First-principles data

compound; symmetry; case; method; film RI at 219 nm; film k at 219 nm
monoclinic In2V2O7; C2/m, #12; gap: HSE06, wavelength: 219, period: 113, width: 34, height: 170; r²SCAN with the gap of HSE06, with independent particles; 2.58; 0.64